Relaxed structures from a DFT study of the ligand transfer F* + SiCl(CH3)3 → Cl* + SiF(CH3)3, which hands Cl to a top Al atom (originally bonded to 3 O and 3 F) on fluorinated α-Al2O3(0001), with 15.3 F per nm²

They can include metastable forms and reference structures, such as a clean host or a free molecule. Learned potentials proposed many of the starting structures, and made any amorphous part.

A slab (Al42C3ClF42H9O42Si), relaxed in r2SCAN+rVV10 with the first 28 atoms held:
140
Lattice="12.5758 0 0 -6.2879 10.891 0 0 0 25" pbc="T T F"
F 10.91 0.639 6
F 1.387 1.123 6.001
F 3.873 1.349 6.001
F 6.419 2.195 6.001
F 9.472 2.679 6
F -0.618 2.905 6
F 1.928 3.751 6
F 4.981 4.235 6
F 7.466 4.461 6
F -2.563 5.307 6
F 0.489 5.791 6
F 2.975 6.017 6
F 5.521 6.863 6
F -4.002 7.347 6
F -1.516 7.573 6
F 1.03 8.419 6.001
F 4.082 8.903 6
F 6.568 9.129 6
F -3.462 9.975 6
F -0.409 10.459 6
F 2.077 10.684 6
Al 5.391 1.038 6.824
Al 0.899 2.593 6.824
Al 8.984 4.149 6.824
Al 4.492 5.705 6.824
Al 0.001 7.261 6.824
Al -4.491 8.817 6.824
Al 3.594 10.373 6.824
Al 2.695 0.518 7.153
Al 10.781 2.074 7.152
Al 6.289 3.631 7.152
Al 1.798 5.186 7.152
Al -2.694 6.743 7.152
Al 5.391 8.298 7.153
Al 0.899 9.854 7.152
O 4.281 0.076 8.066
O 6.779 0.556 8.066
O 9.605 0.924 8.066
O -0.212 1.632 8.067
O 2.287 2.112 8.066
O 5.114 2.479 8.066
O 7.873 3.188 8.066
O 10.371 3.668 8.065
O 0.622 4.035 8.066
O 3.382 4.743 8.066
O 5.88 5.223 8.066
O 8.706 5.592 8.066
O -1.11 6.3 8.065
O 1.389 6.779 8.066
O 4.215 7.147 8.065
O 6.974 7.856 8.066
O -3.103 8.335 8.065
O -0.276 8.703 8.065
O 2.483 9.411 8.065
O 4.981 9.891 8.067
O -4.768 10.259 8.067
Al 0.001 0 8.887
Al 8.086 1.556 8.88
Al 3.594 3.111 8.882
Al -0.898 4.668 8.88
Al 7.186 6.225 8.881
Al 2.696 7.779 8.879
Al -1.796 9.334 8.881
Al 5.391 1.037 9.424
Al 0.899 2.593 9.425
Al 8.982 4.15 9.424
Al 4.492 5.704 9.425
Al 0.001 7.261 9.425
Al -4.491 8.818 9.426
Al 3.595 10.371 9.425
O 8.362 0.112 10.242
O 11.188 0.482 10.243
O 1.111 0.962 10.243
O 3.871 1.669 10.24
O 6.697 2.038 10.243
O 9.196 2.516 10.24
O -0.622 3.226 10.24
O 2.205 3.594 10.242
O 4.705 4.073 10.243
O 7.463 4.78 10.243
O -2.286 5.151 10.24
O 0.214 5.628 10.241
O 2.971 6.334 10.241
O 5.798 6.705 10.241
O 8.299 7.185 10.242
O -1.519 7.892 10.241
O 1.307 8.261 10.241
O 3.806 8.738 10.24
O 6.565 9.448 10.243
O -3.181 9.817 10.24
O -0.682 10.296 10.241
Al 2.696 0.519 11.162
Al 10.781 2.074 11.153
Al 6.288 3.63 11.163
Al 1.797 5.185 11.163
Al -2.694 6.743 11.162
Al 5.39 8.298 11.162
Al 0.898 9.852 11.16
Al 0.004 0 11.49
Al 8.084 1.556 11.474
Al 3.593 3.111 11.478
Al -0.898 4.668 11.474
Al 7.187 6.224 11.477
Al 2.695 7.776 11.473
Al -1.796 9.336 11.476
F 7.061 0.4 12.314
F 9.6 1.245 12.311
F -0.489 1.475 12.308
F 2.565 1.956 12.31
F 5.108 2.798 12.312
F 7.6 3.023 12.312
F -1.932 3.514 12.304
F 0.614 4.353 12.311
F 3.107 4.58 12.312
F 6.159 5.068 12.312
F 8.701 5.91 12.311
F -1.384 6.135 12.311
F 1.666 6.623 12.311
F 4.208 7.465 12.311
F 6.699 7.692 12.31
F -2.824 8.18 12.31
F -0.281 9.022 12.31
F 2.208 9.245 12.307
F 5.249 9.736 12.305
F -4.762 10.568 12.3
F -2.276 10.806 12.308
H 3.516 10.355 14.182
H 10.843 2.399 14.541
C 3.475 10.264 15.267
Cl -5.972 10.792 15.318
H 3.642 9.217 15.524
C 10.781 2.257 15.619
H 2.466 10.536 15.59
H 9.798 2.605 15.949
Si 11.029 0.471 16.067
H -1.037 2.887 16.087
C 11.079 0.233 17.91
H 4.984 10.082 18.17
H 10.121 0.52 18.352
H 11.859 0.846 18.366

A slab (Al42C3ClF42H9O42Si), relaxed in r2SCAN+rVV10 with the first 28 atoms held:
140
Lattice="12.5758 0 0 -6.2879 10.891 0 0 0 25" pbc="T T F"
F 10.91 0.639 6
F 1.387 1.123 6.001
F 3.873 1.349 6.001
F 6.419 2.195 6.001
F 9.472 2.679 6
F -0.618 2.905 6
F 1.928 3.751 6
F 4.981 4.235 6
F 7.466 4.461 6
F -2.563 5.307 6
F 0.489 5.791 6
F 2.975 6.017 6
F 5.521 6.863 6
F -4.002 7.347 6
F -1.516 7.573 6
F 1.03 8.419 6.001
F 4.082 8.903 6
F 6.568 9.129 6
F -3.462 9.975 6
F -0.409 10.459 6
F 2.077 10.684 6
Al 5.391 1.038 6.824
Al 0.899 2.593 6.824
Al 8.984 4.149 6.824
Al 4.492 5.705 6.824
Al 0.001 7.261 6.824
Al -4.491 8.817 6.824
Al 3.594 10.373 6.824
Al 2.695 0.519 7.153
Al 10.78 2.074 7.153
Al 6.289 3.63 7.153
Al 1.797 5.187 7.153
Al -2.694 6.742 7.153
Al 5.39 8.299 7.153
Al 0.899 9.854 7.153
O 4.28 0.077 8.066
O 6.778 0.556 8.066
O 9.605 0.924 8.066
O -0.211 1.632 8.066
O 2.287 2.112 8.066
O 5.113 2.48 8.066
O 7.873 3.188 8.066
O 10.371 3.668 8.066
O 0.622 4.036 8.066
O 3.381 4.744 8.066
O 5.88 5.223 8.065
O 8.706 5.591 8.065
O -1.11 6.3 8.066
O 1.388 6.78 8.066
O 4.215 7.147 8.066
O 6.975 7.855 8.065
O -3.103 8.336 8.066
O -0.277 8.704 8.066
O 2.483 9.412 8.066
O 4.982 9.892 8.066
O -4.768 10.259 8.066
Al 0.001 0 8.883
Al 8.085 1.556 8.88
Al 3.593 3.113 8.88
Al -0.897 4.667 8.88
Al 7.186 6.224 8.878
Al 2.696 7.78 8.882
Al -1.796 9.336 8.881
Al 5.39 1.038 9.426
Al 0.899 2.592 9.426
Al 8.984 4.149 9.426
Al 4.492 5.706 9.425
Al 0.001 7.261 9.426
Al -4.491 8.817 9.426
Al 3.595 10.373 9.426
O 8.362 0.114 10.242
O 11.189 0.484 10.242
O 1.113 0.962 10.243
O 3.871 1.669 10.243
O 6.696 2.039 10.243
O 9.197 2.518 10.243
O -0.621 3.225 10.242
O 2.206 3.594 10.241
O 4.706 4.074 10.242
O 7.463 4.78 10.242
O -2.286 5.151 10.242
O 0.214 5.629 10.242
O 2.971 6.336 10.241
O 5.799 6.706 10.239
O 8.301 7.184 10.239
O -1.519 7.892 10.242
O 1.308 8.262 10.242
O 3.807 8.74 10.241
O 6.566 9.449 10.241
O -3.183 9.818 10.242
O -0.684 10.297 10.243
Al 2.695 0.517 11.165
Al 10.78 2.075 11.164
Al 6.289 3.632 11.161
Al 1.797 5.187 11.161
Al -2.694 6.743 11.163
Al 5.392 8.3 11.165
Al 0.9 9.855 11.164
Al 0 -0.001 11.48
Al 8.086 1.557 11.476
Al 3.594 3.11 11.474
Al -0.898 4.668 11.476
Al 7.188 6.227 11.47
Al 2.697 7.78 11.477
Al -1.796 9.335 11.477
F 7.056 0.403 12.311
F 9.599 1.244 12.311
F -0.485 1.47 12.311
F 2.566 1.958 12.312
F 5.108 2.804 12.314
F 7.598 3.027 12.312
F -1.927 3.514 12.311
F 0.617 4.355 12.31
F 3.107 4.579 12.308
F 6.159 5.073 12.311
F 8.7 5.909 12.309
F -1.384 6.136 12.312
F 1.67 6.624 12.313
F 4.212 7.462 12.307
F 6.706 7.694 12.301
F -2.825 8.18 12.31
F -0.281 9.022 12.312
F 2.21 9.249 12.311
F 5.254 9.737 12.305
F -4.772 10.577 12.31
F -2.281 10.804 12.311
H 4.416 5.709 14.199
H 7.465 5.478 14.679
C 4.242 5.769 15.273
H 3.357 6.387 15.439
Cl 6.007 8.41 15.453
H 4.023 4.76 15.636
C 7.265 5.497 15.751
H 7.155 4.462 16.086
Si 5.726 6.464 16.147
H 8.138 5.922 16.249
C 5.45 6.573 17.983
H 4.577 7.186 18.212
H 5.285 5.578 18.403
H 6.313 7.014 18.486

A slab (Al42C3ClF42H9O42Si), relaxed in r2SCAN+rVV10 with the first 28 atoms held:
140
Lattice="12.5758 0 0 -6.2879 10.891 0 0 0 25" pbc="T T F"
F 10.91 0.639 6
F 1.387 1.123 6.001
F 3.873 1.349 6.001
F 6.419 2.195 6.001
F 9.472 2.679 6
F -0.618 2.905 6
F 1.928 3.751 6
F 4.981 4.235 6
F 7.466 4.461 6
F -2.563 5.307 6
F 0.489 5.791 6
F 2.975 6.017 6
F 5.521 6.863 6
F -4.002 7.347 6
F -1.516 7.573 6
F 1.03 8.419 6.001
F 4.082 8.903 6
F 6.568 9.129 6
F -3.462 9.975 6
F -0.409 10.459 6
F 2.077 10.684 6
Al 5.391 1.038 6.824
Al 0.899 2.593 6.824
Al 8.984 4.149 6.824
Al 4.492 5.705 6.824
Al 0.001 7.261 6.824
Al -4.491 8.817 6.824
Al 3.594 10.373 6.824
Al 2.695 0.518 7.153
Al 10.78 2.074 7.153
Al 6.289 3.63 7.153
Al 1.797 5.186 7.153
Al -2.694 6.742 7.152
Al 5.39 8.299 7.153
Al 0.9 9.854 7.152
O 4.28 0.076 8.066
O 6.778 0.556 8.066
O 9.604 0.924 8.066
O -0.212 1.632 8.066
O 2.287 2.112 8.066
O 5.114 2.479 8.066
O 7.873 3.188 8.066
O 10.371 3.668 8.065
O 0.622 4.035 8.066
O 3.382 4.743 8.066
O 5.88 5.223 8.066
O 8.706 5.592 8.066
O -1.11 6.3 8.065
O 1.389 6.779 8.066
O 4.215 7.147 8.065
O 6.975 7.856 8.066
O -3.103 8.335 8.065
O -0.276 8.703 8.065
O 2.483 9.411 8.065
O 4.982 9.891 8.066
O -4.768 10.259 8.066
Al 0.001 0 8.886
Al 8.086 1.556 8.882
Al 3.594 3.11 8.881
Al -0.898 4.668 8.881
Al 7.187 6.224 8.88
Al 2.696 7.78 8.88
Al -1.795 9.334 8.879
Al 5.391 1.036 9.424
Al 0.897 2.593 9.425
Al 8.982 4.149 9.424
Al 4.492 5.704 9.425
Al 0.002 7.26 9.425
Al -4.491 8.818 9.426
Al 3.594 10.372 9.426
O 8.362 0.112 10.242
O 11.188 0.482 10.242
O 1.112 0.962 10.242
O 3.87 1.668 10.24
O 6.696 2.037 10.243
O 9.196 2.516 10.241
O -0.623 3.227 10.24
O 2.205 3.593 10.243
O 4.705 4.072 10.243
O 7.463 4.78 10.243
O -2.287 5.151 10.24
O 0.214 5.629 10.242
O 2.971 6.334 10.241
O 5.799 6.706 10.241
O 8.298 7.184 10.241
O -1.519 7.891 10.239
O 1.306 8.261 10.242
O 3.805 8.738 10.24
O 6.566 9.448 10.243
O -3.183 9.818 10.24
O -0.683 10.296 10.241
Al 2.694 0.52 11.157
Al 10.78 2.075 11.162
Al 6.289 3.629 11.163
Al 1.796 5.186 11.163
Al -2.694 6.741 11.159
Al 5.39 8.298 11.162
Al 0.899 9.852 11.163
Al 12.573 0.001 11.489
Al 8.086 1.555 11.477
Al 3.593 3.112 11.476
Al -0.898 4.667 11.476
Al 7.187 6.223 11.474
Al 2.696 7.778 11.476
Al -1.795 9.335 11.472
F 7.056 0.4 12.312
F 9.6 1.243 12.311
F -0.483 1.48 12.301
F 2.568 1.954 12.313
F 5.107 2.798 12.312
F 7.598 3.023 12.312
F -1.931 3.515 12.308
F 0.616 4.354 12.311
F 3.107 4.579 12.313
F 6.159 5.068 12.312
F 8.7 5.913 12.312
F -1.384 6.136 12.31
F 1.667 6.624 12.311
F 4.21 7.461 12.308
F 6.701 7.69 12.313
F -2.824 8.18 12.306
F -0.283 9.022 12.311
F 2.209 9.246 12.311
F 5.249 9.732 12.302
F -4.768 10.574 12.305
F -2.28 10.804 12.31
H -3.435 9.898 14.454
H -4.466 8.486 14.683
C -3.887 9.25 15.205
Cl 12.296 0.082 15.268
H -3.082 8.752 15.753
H 2.561 1.483 16.224
Si -4.951 10.237 16.362
C 2.251 0.819 17.033
H 6.359 8.342 17.315
H 3.148 0.502 17.571
H 1.629 1.394 17.721
C 6.926 9.18 17.722
H -4.843 8.775 18.339
H 6.262 9.756 18.369

A slab (Al42C3ClF42H9O42Si), relaxed in r2SCAN+rVV10 with the first 28 atoms held:
140
Lattice="12.5758 0 0 -6.2879 10.891 0 0 0 25" pbc="T T F"
F 10.91 0.639 6
F 1.387 1.123 6.001
F 3.873 1.349 6.001
F 6.419 2.195 6.001
F 9.472 2.679 6
F -0.618 2.905 6
F 1.928 3.751 6
F 4.981 4.235 6
F 7.466 4.461 6
F -2.563 5.307 6
F 0.489 5.791 6
F 2.975 6.017 6
F 5.521 6.863 6
F -4.002 7.347 6
F -1.516 7.573 6
F 1.03 8.419 6.001
F 4.082 8.903 6
F 6.568 9.129 6
F -3.462 9.975 6
F -0.409 10.459 6
F 2.077 10.684 6
Al 5.391 1.038 6.824
Al 0.899 2.593 6.824
Al 8.984 4.149 6.824
Al 4.492 5.705 6.824
Al 0.001 7.261 6.824
Al -4.491 8.817 6.824
Al 3.594 10.373 6.824
Al 2.695 0.519 7.153
Al 10.78 2.074 7.153
Al 6.289 3.63 7.153
Al 1.797 5.186 7.152
Al -2.694 6.742 7.152
Al 5.391 8.299 7.153
Al 0.899 9.854 7.153
O 4.28 0.077 8.066
O 6.778 0.557 8.066
O 9.605 0.924 8.066
O -0.211 1.632 8.066
O 2.287 2.112 8.066
O 5.113 2.48 8.066
O 7.873 3.188 8.066
O 10.371 3.668 8.066
O 0.622 4.036 8.066
O 3.382 4.743 8.065
O 5.88 5.224 8.066
O 8.706 5.592 8.066
O -1.11 6.3 8.065
O 1.388 6.78 8.065
O 4.215 7.147 8.065
O 6.975 7.855 8.066
O -3.103 8.336 8.065
O -0.277 8.703 8.065
O 2.483 9.412 8.065
O 4.982 9.891 8.067
O -4.768 10.259 8.067
Al 0 0 8.886
Al 8.086 1.556 8.882
Al 3.594 3.111 8.879
Al -0.897 4.668 8.88
Al 7.187 6.224 8.881
Al 2.695 7.78 8.88
Al -1.796 9.336 8.88
Al 5.392 1.038 9.425
Al 0.898 2.593 9.425
Al 8.983 4.15 9.426
Al 4.492 5.705 9.425
Al 0 7.262 9.425
Al -4.491 8.817 9.425
Al 3.595 10.372 9.426
O 8.362 0.113 10.243
O 11.189 0.482 10.243
O 1.112 0.962 10.243
O 3.871 1.669 10.241
O 6.697 2.039 10.243
O 9.197 2.518 10.242
O -0.622 3.226 10.241
O 2.206 3.594 10.242
O 4.706 4.073 10.243
O 7.464 4.781 10.243
O -2.286 5.151 10.242
O 0.213 5.629 10.241
O 2.971 6.335 10.24
O 5.799 6.705 10.24
O 8.299 7.185 10.242
O -1.519 7.892 10.242
O 1.306 8.262 10.241
O 3.806 8.737 10.238
O 6.566 9.448 10.243
O -3.182 9.818 10.239
O -0.683 10.297 10.242
Al 2.695 0.518 11.155
Al 10.781 2.074 11.162
Al 6.29 3.631 11.162
Al 1.797 5.187 11.16
Al -2.695 6.744 11.163
Al 5.389 8.296 11.162
Al 0.9 9.854 11.163
Al 8.087 1.556 11.477
Al 3.595 3.114 11.474
Al -0.9 4.669 11.474
Al 7.186 6.226 11.477
Al 2.695 7.779 11.475
Al -1.795 9.335 11.474
Al 6.287 10.887 11.489
F 7.057 0.402 12.312
F 9.601 1.244 12.311
F -0.481 1.475 12.307
F 2.566 1.957 12.312
F 5.107 2.798 12.311
F 7.599 3.024 12.312
F -1.925 3.514 12.312
F 0.616 4.356 12.308
F 3.104 4.577 12.314
F 6.158 5.069 12.311
F 8.701 5.912 12.312
F -1.383 6.138 12.31
F 1.666 6.624 12.309
F 4.209 7.458 12.306
F 6.699 7.693 12.31
F -2.824 8.183 12.311
F -0.282 9.023 12.312
F 2.209 9.247 12.31
F 5.243 9.731 12.297
F -4.763 10.576 12.304
F -2.279 10.807 12.307
H 0.889 2.659 14.218
H 3.1 0.539 14.635
C 0.692 2.678 15.29
Cl 6.238 10.479 15.253
H -0.37 2.889 15.434
C 2.93 0.609 15.71
H 1.265 3.503 15.724
Si 1.167 1.067 16.081
H 3.611 1.365 16.111
H -3.098 10.539 16.157
C 0.832 1.08 17.91
H -0.219 1.297 18.112
H 1.07 0.117 18.364
H 1.435 1.846 18.404
